1. monoclinic ZrO2 [P21/c], N on O's site next to Sc on Zr's site, charge +1, spin 1/2, on the O site with 3 Zr at a mean 2.09 Å, about C1 symmetry, nucleus: Zr with 7 O at 2.08 to 2.28 Å, 3.14 Å from the atom with the most spin: HSE06 (remark: the isotropic part is numerically unsure by about 3 MHz; the isotropic part lacks core polarization) isotropic ⁹¹Zr HFCC -13.1 MHz
2. layered hexagonal AlN co-doped with 16.7 cat% Mg and 16.7 cat% Ti, held flat, clamped to the wurtzite phase's (0001) plane at -3% biaxial strain, one quasi-random Al32Mg8Ti8N48 cell: r2SCAN+rVV10 effective coordination number around Al 3.2, mean bond length of aluminum atoms 1.774 Å, effective coordination number around Mg 3.5, mean bond length of magnesium atoms 1.901 Å, effective coordination number around Ti 3.5, mean bond length of titanium atoms 1.845 Å
3. ferroelectric orthorhombic HfO2, aluminum dopant on a hafnium site next to a fluorine dopant on an oxygen site, charge +1, spin 1/2, on the O site with 3 Hf at a mean 2.10 Å, about C1 symmetry: DD-PBE0 on HSE06 geometries (remark: a lower, rearranged state exists; the electron may be partly the host's own) sum of Al atomic spin populations -0.01 electrons, sum of F atomic spin populations 0.00 electrons, sum of Hf atomic spin populations -0.01 electrons, sum of O atomic spin populations 1.03 electrons
4. aqueous Si-O bond rupture in the Si(NH2)2(OH)-OSiH3 cluster model of Si oxynitride with H2PO4⁻ as the etching species, 3 further explicit waters, etchant at 1 mol/L, associative path: ωB97M-V/SMD//B3LYP-D4 (remark: this method missed its lab check) electronic energy of the reactant complex relative to the isolated reactants -54.3 kJ mol⁻¹, electronic energy change from the isolated reactants to the first TS (silicon–oxygen bond formation and hydrogen transfer) -40.6 kJ mol⁻¹, electronic energy change on forming the intermediate adduct from the isolated reactants -109.5 kJ mol⁻¹, E_elec(TS2, Si–O breaking and H transfer) − E_elec(separated reactants) -37.3 kJ mol⁻¹, electronic energy of the post-reactive complex measured from the reactants at infinite separation -45.4 kJ mol⁻¹